We ran r2SCAN+rVV10 on ZrN(100)/Sr4As2O(001) (remark: this method failed a lab check: work of separation) and found that its work of interfacial separation is 0.792 J m-2. We ran r2SCAN meta-GGA on amorphous Al2O3 with a HfPb metal gate (remark: a learned potential made the glass) and found that its work function of the separated electrode is 4.02 eV and its work of separation with slabs frozen at the interface geometry is 0.666 J m-2. When BeTe(111)B/Te2O5(100) is calculated with r2SCAN+rVV10, the work of interfacial separation is 1.78 J m-2, the shortest interfacial contact distance is 1.48 angstrom and the interface dipole is -1.74 eV. We ran r2SCAN+rVV10 with HSE06 band edges on Mo(110)/BaWO4(101) and found that its Schottky barrier height for electrons is 1.84 eV. We ran G0W0 with the Wannier-Mott model (from r2SCAN) on zinc-blende ZnS in F-43m (remark: with the binding by the Wannier-Mott model) and found that its theoretical G0W0+BSE optical gap is 3.68 eV and its lowest direct exciton energy (G0W0+BSE) is 3.68 eV. Measurements on ZnS (F-43m) find a band gap of 3.6 eV (sphalerite, at Γ). We ran r2SCAN+rVV10 with HSE06 band edges on a WSi2N4/WTeSe van der Waals heterostructure (remark: this method failed a lab check: barrier for holes) and found that its valence band offset (WTeSe relative to WSi2N4) is 0.312 eV. We ran r2SCAN+rVV10 with HSE06 band edges on a CoSi2(111)/Mg2Si(111) stack (remark: this method failed a lab check: a barrier's change between two metals on one substrate) and found that its Schottky barrier height for electrons is -0.0161 eV and its Schottky barrier height for holes is 0.554 eV. When CsCl-type MnNi is calculated with r2SCAN meta-GGA, the E_form is -0.29 eV atom⁻¹. When Au(100)/Mg3NF3(100) is calculated with r2SCAN+rVV10, the shortest interfacial contact distance is 2.39 angstrom and the interface dipole is 1.86 eV. When the In0.8125Al0.1875As0.5P0.5/HgZnSe (Hg content 43.75%) interface grown on MgSe(110) is calculated with HSE06 + spin-orbit coupling, the valence band offset (In0.8125Al0.1875As0.5P0.5 relative to Hg0.4375Zn0.5625Se) is 0.261 eV, the theoretical band gap of In0.8125Al0.1875As0.5P0.5 is 1.17 eV and the theoretical band gap of Hg0.4375Zn0.5625Se is 0.918 eV. We ran r2SCAN+rVV10 on In(101)/MnBi(10-10) and found that its work of interfacial separation is 0.968 J m-2, its shortest interfacial contact distance is 2.87 angstrom and its work function of In minus that of MnBi is -0.438 eV. When Pd(100)/AgIn5Se8(001) is calculated with r2SCAN+rVV10 (remark: this method failed a lab check: work of separation), the work of interfacial separation is 1.66 J m-2. We ran HSE06 + spin-orbit coupling on In0.5Al0.5As0.75P0.25/In0.6875Al0.3125As0.5P0.5 on InP(001) and found that its conduction band offset (In0.6875Al0.3125As0.5P0.5 relative to In0.5Al0.5As0.75P0.25) is -0.143 eV, its valence band offset (In0.5Al0.5As0.75P0.25 relative to In0.6875Al0.3125As0.5P0.5) is 0.00821 eV, its theoretical band gap of In0.5Al0.5As0.75P0.25 is 1.59 eV and its theoretical band gap of In0.6875Al0.3125As0.5P0.5 is 1.45 eV. When Ni3B(010)/AlP(110) is calculated with r2SCAN+rVV10, the shortest interfacial contact distance is 2.11 angstrom and the interface dipole is 0.113 eV. When HfMo2(100)/PtSn(10-10) is calculated with r2SCAN+rVV10, the work of interfacial separation is 3.55 J m-2, the shortest interfacial contact distance is 2.66 angstrom and the work function of HfMo2 minus that of PtSn is -0.748 eV. When TeO3(01-12)/TlCl(110) is calculated with r2SCAN+rVV10, the work of interfacial separation is 0.971 J m-2, the shortest interfacial contact distance is 2.38 angstrom and the interface dipole is 2.33 eV. We ran HSE06 + spin-orbit coupling on the Al0.3125Ga0.6875As0.8125Sb0.1875/GaAsSb (Sb content 56.25%) interface grown on InP(001) and found that its conduction band offset (GaAs0.4375Sb0.5625 relative to Al0.3125Ga0.6875As0.8125Sb0.1875) is -0.0443 eV, its valence band offset (Al0.3125Ga0.6875As0.8125Sb0.1875 relative to GaAs0.4375Sb0.5625) is -0.338 eV, its theoretical band gap of Al0.3125Ga0.6875As0.8125Sb0.1875 is 1.07 eV and its theoretical band gap of GaAs0.4375Sb0.5625 is 0.693 eV. When the Gd3BiO3(100)/Ba3Nb2O8(01-12) heterojunction is calculated with r2SCAN+rVV10 with HSE06 band edges (remark: 4f levels left out), the valence band offset (Gd3BiO3 relative to Ba3Nb2O8) is 5.46 eV and the conduction band offset (Gd3BiO3 relative to Ba3Nb2O8) is -0.112 eV. When the SrAgP(10-10)/SnO(001) heterojunction is calculated with r2SCAN+rVV10 with HSE06 band edges, the valence band offset (SrAgP relative to SnO) is 0.412 eV and the conduction band offset (SrAgP relative to SnO) is 1.11 eV. We ran r2SCAN+rVV10 on Al(100)/Li(100), fit 2 and found that its work of interfacial separation is 1.75 J m-2, its shortest interfacial contact distance is 2.72 angstrom and its work function of Al minus that of Li is 1.31 eV. When a WC(10-11)/Cu2SiSe3(010) stack is calculated with r2SCAN+rVV10 with HSE06 band edges (remark: this method failed a lab check: a barrier's change between two metals on one substrate), the Schottky barrier height for electrons is 0.802 eV and the Schottky barrier height for holes is 0.611 eV. We ran r2SCAN+rVV10 on BAs(110)/tetragonal BaTiO3(100), fit 3 and found that its work of interfacial separation is 0.447 J m-2, its shortest interfacial contact distance is 2.83 angstrom and its interface dipole is -0.306 eV. When a Sb2Te3/GaSe van der Waals heterostructure is calculated with r2SCAN+rVV10, the adhesion energy is 13.3 meV/Å^2, the d_int is 3.56 angstrom and the interface dipole is 0.0351 eV. We ran r2SCAN+rVV10 on InPO4(011)/Ta3N5(110) and found that its work of interfacial separation is 1.49 J m-2, its shortest interfacial contact distance is 2.02 angstrom and its interface dipole is 1.21 eV.